{"formula": "Hf₅Zr₂N₂", "sg": "#12", "xc": "DFT-r2SCAN", "resistivity times mean free path along worst axis [×10⁻¹⁶ Ω m²]": 23.7}
{"formula": "RbLiY2O4", "sg": "Cmcm", "xc": "r²SCAN shifted to the HSE06 gap", "refractive index at 589 nm (along a)": 1.88, "refractive index at 589 nm (along b)": 1.85, "refractive index at 589 nm (along c)": 1.86}
{"formula": "FeSnSbO₆", "sg": "#163", "xc": "r²SCAN+U shifted to the HSE06 gap", "refractive index at long wavelengths": 2.07, "electronic permittivity": 4.29, "refractive index at 589 nm": 2.15, "birefringence at long wavelengths": 0.055, "birefringence at 589 nm": 0.045, "Abbe number": 18}
{"formula": "C13H18N4O3S", "sg": "P-1", "xc": "r²SCAN+rVV10", "electrons per atom (filled shells, C 2p)": 2.6, "band centre from the valence band top (filled shells, C 2p) [eV]": -5.74, "electrons per atom (filled shells, H 1s)": 0.6, "band centre from the valence band top (filled shells, H 1s) [eV]": -6.32, "electrons per atom (filled shells, O 2p)": 4.5, "band centre from the valence band top (filled shells, O 2p) [eV]": -4.56}
{"formula": "Tl₂ZrI₂Br₄", "sg": "#12", "xc": "r²SCAN+rVV10 shifted to the HSE06 gap", "refractive index at long wavelengths": 2.24, "electronic permittivity": 5.03, "refractive index at 589 nm": 2.39, "birefringence at long wavelengths": 0.024, "birefringence at 589 nm": 0.044, "Abbe number": 10}
{"formula": "Sc₃FeAu₂", "sg": "#123", "xc": "DFT-r2SCAN", "net moment [μB/atom]": 0.00}
{"formula": "NbPd2Cu2", "sg": "C2/m", "xc": "DFT-r2SCAN", "absorption of a small sphere in water (400 to 700 nm) [μm²/μm³]": 10, "absorption of a small sphere in water (700 to 1350 nm) [μm²/μm³]": 3.5}
{"formula": "GaRh₂O₆", "sg": "#136", "xc": "DFT-r2SCAN", "mean Bader basin volume (Ga) [Å³]": 6.8, "mean Bader basin volume (Rh) [Å³]": 10.4, "mean Bader basin volume (O) [Å³]": 10.7}
{"formula": "Nb₂AlC MAX phase", "xc": "DFT-r2SCAN", "reflectance (450 nm) [%]": 45, "reflectance (550 nm) [%]": 42, "reflectance (633 nm) [%]": 49, "reflectance (650 nm) [%]": 49}
{"formula": "SrCuSbOSe₂", "sg": "#11", "xc": "DFT-r2SCAN", "shear modulus [GPa]": 26.0, "Young's modulus [GPa]": 66.9, "Poisson ratio": 0.29, "density [g/cm³]": 5.82, "hydrostatic bulk modulus [GPa]": 51.0, "universal anisotropy index": 0.46}
{"formula": "KNi₄(PO₄)₃", "sg": "#58", "xc": "r²SCAN+U", "nearest neighbours (P–O) [Å]": 1.50, "nearest neighbours (Ni–O) [Å]": 1.95, "nearest neighbours (K–O) [Å]": 2.72}
{"formula": "LiRa2AlS4", "sg": "P21/m", "xc": "r²SCAN+rVV10", "volume [Å³/atom]": 25.9}